Simulation summary

Task: estimate the HSE06 result for a silicon dangling bond (three carbon neighbors) with added chlorine near the interface between SiO$_{2}$ and the polar faces of 4H-SiC (model 2) (0.8 Å deep in 4H-SiC, interface 1, Si-face (0001) 4H-SiC/SiO$_{2}$) (remark: one site in one model; the site was built around H, so may be tight; a lower structure may be missing; not checked against measurements).
Answer: detachment energy of chlorine as a free atom, with the charge state staying at 0 2.62 eV, binding energy of Cl relative to the gas-phase atom (Fermi energy at the valence-band maximum of 4H-SiC, positive if favourable) 0.85 eV, binding energy with respect to free atomic chlorine for a mid-gap Fermi level in 4H-SiC (positive means favourable) 2.41 eV and energy released on binding a free Cl atom with the Fermi level at the bottom of the 4H-SiC conduction band 2.41 eV

Task: estimate the HSE06 result for a Si dangling bond (backed by two Si and one Ge, a centre of the Pb family) with added Cl near the interface of SiO$_{2}$ on strained Si$_{0.5}$Ge$_{0.5}$(001), lattice-matched in-plane to Si (located in Si$_{0.5}$Ge$_{0.5}$, interface 1 at a distance of 0.9 Å) (remark: one site in one model; the site was built around H, so may be tight; a lower structure may be missing; not checked against measurements).
Answer: detachment energy of chlorine as a free atom, with the charge state staying at 0 3.80 eV, binding energy relative to an isolated Cl atom (positive if bound) with the Fermi level at the valence band maximum of Si$_{0.5}$Ge$_{0.5}$ 3.80 eV, binding energy relative to an isolated Cl atom with the Fermi level at midgap of Si$_{0.5}$Ge$_{0.5}$ (positive = bound) 3.74 eV and energy released on binding a free Cl atom with the Fermi level at the bottom of the Si$_{0.5}$Ge$_{0.5}$ conduction band 3.37 eV

Task: estimate the HISS result for an As vacancy with added Cl near the interface of Al2O3 on cation-terminated In0.5Ga0.5As(001) (2.0 Å into the In0.5Ga0.5As from interface 1, the upper cation-terminated (001) face of In0.5Ga0.5As against Al2O3) (remark: one site in one model; not checked against measurements).
Answer: detachment energy of chlorine as a free atom, with the charge state staying at +2 4.76 eV

Q: What does HISS give for an O vacancy with added Cl near the interface of amorphous SiO2 on amorphous InGaZnO4 (5.6 Å into the amorphous SiO2 from interface 1) (remark: one site in one model; not checked against measurements)?
A: The detachment energy of chlorine as a free atom, with the charge state staying at +1 is 4.78 eV.

Q: What does HSE06 give for the Ge dangling bond backed by Si_2Ge, with added Cl, in the interface region of SiO$_{2}$ on a strain-relaxed Si$_{0.75}$Ge$_{0.25}$(001) substrate (located in Si$_{0.75}$Ge$_{0.25}$, interface 1 at a distance of 0.9 Å) (remark: one site in one model; the site was built around H, so may be tight; a lower structure may be missing; not checked against measurements)?
A: The detachment energy of chlorine as a free atom, with the charge state staying at 0 is 3.28 eV, the binding energy relative to an isolated Cl atom (positive if bound) with the Fermi level at the valence band maximum of Si$_{0.75}$Ge$_{0.25}$ is 3.28 eV, the binding energy relative to an isolated Cl atom with the Fermi level at midgap of Si$_{0.75}$Ge$_{0.25}$ (positive = bound) is 3.26 eV and the energy released on binding a free Cl atom with the Fermi level at the bottom of the Si$_{0.75}$Ge$_{0.25}$ conduction band is 2.75 eV.

Q: What does HISS give for the Cl-decorated V_O near the interface between the (100) face of orthorhombic Hf$_{0.5}$Zr$_{0.5}$O$_{2}$ and amorphous Al$_{2}$O$_{3}$ (within non-crystalline Al$_{2}$O$_{3}$, 0.0 Å from interface no. 1) (remark: one site in one model; not checked against measurements)?
A: The detachment energy of chlorine as a free atom, with the charge state staying at +1 is 2.96 eV, the detachment energy of chlorine as a free atom, with the charge state staying at 0 is 2.35 eV, the detachment energy of chlorine as a free atom, with the charge state staying at -1 is 2.28 eV, the detachment energy of chlorine as a free atom, with the charge state staying at -2 is 2.65 eV and the binding energy (positive if bound) relative to a free Cl atom (Fermi level at the CBM of orthorhombic Hf0.5Zr0.5O2) is 2.52 eV.